crystal & symmetry & system & functional & remark & result \\
\hline
Sc3AgAl3Ge2 & P-62m & - & GGA-PBEsol & - & elastic modulus C33 169.8 GPa; elastic modulus C44 73.18 GPa; ν_VRH 0.263; polycrystalline longitudinal elastic wave velocity vl 5.900 km s⁻¹; polycrystalline shear wave velocity 3.345 km s⁻¹; Debye temperature from elastic constants 425.4 K \\
Sr2HfSnO6 & I4/m & - & r²SCAN & doubtful & hole effective mass (harmonic mean over directions) 1.942 m_e \\
ordered ZnS0.4Te0.6 & I-4m2 & (100) facet, 8.2 Å film & r2SCAN+rVV10 & - & IP 5.4 eV \\
triclinic BiTaO4 & - & chromium on the bismuth site (site 1 of 2), 1 in 4 & r²SCAN & - & total magnetization of the cell 3 μB \\
In3Ga3As2Sb4 & P3m1 & neutral vacant gallium site (site 3 of 3), 36-atom cell, from the pure elements & PET-OMat-S+D3(BJ) (machine-learned potential) & - & energy of formation 2.1 eV \\
ordered Ga0.4Al0.6As0.8Sb0.2 & Imm2 & (010) facet, 6.1 Å film & HSE & - & mean nearest-neighbour distance 2.473 Å; film thickness (nucleus to nucleus) 4.873 Å; minimum interatomic distance 2.438 Å \\
Li6TaNb4VCo6Al6 & P1 & - & DFT-LDA & doubtful: the gap is so narrow that the bands may be crossed or inverted & calculated E_gap 0.0 eV \\
Ti3Sn & Pm-3m & - & vdW-DF3-opt1 & - & near-Fermi-level density of states (DOS, window half-width ≈ 0.4 eV) 1.476 states/eV per atom \\